MgHfIrTl [F$\bar{4}$3m] by GGA-PBEsol => calculated smallest direct gap 0.955 eV